Simulation summary

When a zero-bias junction of w-GaN(0001) with N-terminated VN(111) on both sides (8 cation planes thick, rock-salt VN strained to fit the film, abrupt single-domain model, at the interface that the polarization points away from) is calculated with r2SCAN+rVV10 (remark: not checked against measurements; an electrode reconstructed), the areal density of Ga(film)–V(electrode) contacts is 14.7 per nm², the shortest contact distance between film Ga and electrode V atoms is 2.86 Å and the average contact length d_avg from gallium in the film to vanadium in the electrode is 3.04 Å.